Computed values

- (0 1 0)-oriented ordered Hf0.25Zr0.5Ti0.25O2 surface (space group Cmmm), 10.3 Å film: r²SCAN IP 7.1 eV